Computed values

LiGaS2 (11-20) (R3m), film 5.4 angstroms in thickness / DFT-PBE / average nearest-neighbour interatomic distance: 2.309 Å / film thickness (nucleus to nucleus): 4.536 Å / minimum distance between any two atoms: 2.200 Å